First-principles data

According to r²SCAN, Cr₄GaAlC₂ (space group P6̄m2) has a principal component of the electric field gradient at the gallium site of -12.5 ×10²¹ V/m², a Ga quadrupolar asymmetry parameter ηQ of 0.07, a magnitude of the Ga quadrupole coupling constant of 51.6 MHz, a Ga NQR frequency ν_NQR (highest line) of 25.8 MHz, a principal component of the electric field gradient at the aluminum site of -3.38 ×10²¹ V/m² and an Al quadrupolar asymmetry parameter ηQ of 0.03.